Nb3Ir/InAlAs2 (001) by DFT (r2SCAN) → interface energy 0.86 J/m²
CoSi2/Si (110), with Sc segregated at the interface by DFT (r2SCAN) → interface energy 0.58 J/m²